V6AuSn (Pm-3); DFT-r2SCAN; occupation n_3d per V atom 4.0; vanadium 3d band centre (filled states only, Fermi level at zero) -1.40 eV; occupation n_5d per Au atom 9.4; gold 5d band centre (filled states only, Fermi level at zero) -5.62 eV; occupation n_5s per Sn atom 1.3; tin 5s band centre (filled states only, Fermi level at zero) -8.65 eV
Ti3V3Sn2 (R32); DFT-r2SCAN; occupation n_3d per Ti atom 3.0; titanium 3d band centre (filled states only, Fermi level at zero) -1.49 eV; occupation n_3d per V atom 4.0; vanadium 3d band centre (filled states only, Fermi level at zero) -1.46 eV; occupation n_5s per Sn atom 1.3; tin 5s band centre (filled states only, Fermi level at zero) -8.48 eV
Zr3Co2RhGa3 (P-62m); DFT-r2SCAN; occupation n_4d per Zr atom 3.1; zirconium 4d band centre (filled states only, Fermi level at zero) -2.26 eV; occupation n_3d per Co atom 7.8; cobalt 3d band centre (filled states only, Fermi level at zero) -1.96 eV; occupation n_4d per Rh atom 8.3; rhodium 4d band centre (filled states only, Fermi level at zero) -2.81 eV
Ba3DyRu2O9 (P63/mmc); DFT-r2SCAN; occupation n_5p per Ba atom 5.9; VBM-referenced center of mass of the occupied Ba 5p partial DOS -12.12 eV; occupation n_5d per Dy atom 1.4; VBM-referenced center of mass of the occupied Dy 5d partial DOS -3.84 eV; occupation n_4d per Ru atom 5.7; VBM-referenced center of mass of the occupied Ru 4d partial DOS -4.37 eV